Computed values

DFT (r2SCAN) gives Rb$_{9}$BaCu$_{2}$Sb$_{4}$ (space group No. 1) (far pair) (remark: doubtful: the moment doesn't fit the electron count, so bands are partly filled on this k-mesh) a total spin moment m$_{s}$ of the cell of 1.75 μ_B and a maximum spin magnetic moment on a single atom of 0.040 μ_B.
TASK gives FrNa$_{2}$SbS$_{4}$(100) surface (space group No. 121) (11.0 Å film) an electron affinity (EA) of 2.91 eV.
vdW-DF3-opt1 predicts that TaPt$_{2}$Se$_{4}$STe (space group No. 8) (remark: doubtful: it includes the strain energy of another functional's geometry) has a mixing enthalpy with respect to Cm TaPt$_{2}$Se$_{5}$Te and Cm TaPt$_{2}$S$_{5}$Te of 2.495 meV/atom.
DFT (r2SCAN) gives the point defect Nb$_{\mathrm{Sc}}$ in Sc$_{2}$MoSi$_{2}$ (space group No. 127) (1 in 12) a density of states within about 0.4 eV of the Fermi energy of 0.543 states/eV per atom.
hybrid DFT (HSE06) gives the point defect F$_{\mathrm{O}}$ (site 2 of 3) in AgInSe$_{2}$O$_{8}$ (space group No. 12) (1 in 32) a cell length a of 8.645 Å, a length of lattice vector b of 5.590 Å, a lattice parameter c of 7.551 Å, a mean separation between the doped site and its nearest neighbour (NN) of 1.938 Å and a relative variation of the volume per atom of -2.584 %.
DFT (r2SCAN) gives a (100)-oriented film of HfNbAg (about 8 Å thick, with Li for the outermost Ag) a density of states within about 0.2 eV of the Fermi energy of 0.774 states/eV per atom.
DFT (r2SCAN) gives the (010) surface of Co6GaAl5 (space group Cmmm) (6.0 Å film) a density of states within about 0.2 eV of the Fermi energy of 0.777 states/eV per atom.
MGGAC predicts that Ag$_{2}$Al(001) surface (space group No. 15) (6.9 Å film) (remark: doubtful) has a density of states within about 0.2 eV of the Fermi energy of 0.461 states/eV per atom.
N12 gives a (110)-oriented film of TaRh$_{2}$Al (about 10 Å thick, with In for the outermost Al) a vacuum work function of 4.18 eV.
PBE0-1/3 gives WCl$_{4}$ (space group No. 12) a theoretical energy gap of 2.42 eV.
hybrid DFT (HSE06) predicts that the neutral point defect V$_{\mathrm{Ti}}$ (site 4 of 4) in Ti$_{4}$NbAl$_{11}$ (space group No. 99) (64-atom cell, from the pure elements) (remark: doubtful: it includes the strain energy of another functional's geometry) has an energy of formation of 1.94 eV.
DFT (r2SCAN) gives MgTiFe$_{4}$ (space group No. 216) (remark: doubtful) a density of states within about 0.4 eV of the Fermi energy of 0.793 states/eV per atom, a near-E$_{F}$ spin polarization of -48.71 % and a maximum spin magnetic moment on a single atom of 2.521 μ_B.
DFT (PBEsol) predicts that a neutral Ga-on-Ni antisite in VNiGa (space group P63/mmc) (36-atom cell) has a density of states within about 0.4 eV of the Fermi energy of 1.058 states/eV per atom.
DFT (r2SCAN) gives Sb substituting for Si (site 1 of 2) in NbTi2Si2C5 (space group P3m1) (1 in 8) a cell length a of 3.256 Å, a lattice parameter c of 13.62 Å, a ⟨d$_{NN}$⟩ (dopant site, 4-fold coordination) of 2.112 Å and a relative variation of the volume per atom of 2.232 %.
BLYP predicts that TaTiSi$_{2}$(11-20) surface (space group No. 166) (5.4 Å film) has a density of states within about 0.2 eV of the Fermi energy of 0.933 states/eV per atom.
hybrid DFT (HSE06) gives ordered BaAgAs$_{0.5}$Sb$_{0.5}$(11-20) surface (space group No. 187) (7.0 Å film) an electron affinity (EA) of 3.34 eV.
DFT (r2SCAN) gives Cs$_{3}$VO$_{2}$S$_{2}$(100) surface (space group No. 44) (13.0 Å film) (remark: doubtful: the cells may differ in a second way, such as a distortion that only some of them made, so their differences needn't come from the stated change) a γ$_{surf}$ of 0.00 J m-2.
DFT (PBEsol) gives a neutral Ge-on-N antisite in Ca3GeN (space group Pm-3m) (35-atom cell) a density of states within about 0.4 eV of the Fermi energy of 0.626 states/eV per atom.
DFT-LDA gives the point defect Pt$_{\mathrm{Pd}}$ in CsCl-type PdAl (1 in 16) a density of states within about 0.4 eV of the Fermi energy of 0.332 states/eV per atom.
rev-vdW-DF2 gives the point defect Zn$_{\mathrm{Ga}}$ in CoGaSn (space group No. 216) (1 in 8) a density of states within about 0.4 eV of the Fermi energy of 0.716 states/eV per atom.
HSE12s gives Sr2HfTe4 (space group Pbam) a theoretical smallest valence-to-conduction band gap at the same k-point of 1.008 eV.
DFT (PBEsol) predicts that a neutral Ta vacancy in TaWMo2 (space group P4/mmm) (32-atom cell, from the pure elements) has an energy of formation of 4.91 eV.
optB86b-vdW predicts that Nb substituting for W in VWCr2 (space group P4/mmm) (1 in 8) has a density of states within about 0.4 eV of the Fermi energy of 0.668 states/eV per atom.
HSE06+D3(BJ) predicts that ScSbSe$_{2}$Te (space group No. 1) has a theoretical largest gap near E$_{F}$ of 0.499 eV and a theoretical ε(lowest unoccupied) − ε(highest occupied) of 0.499 eV.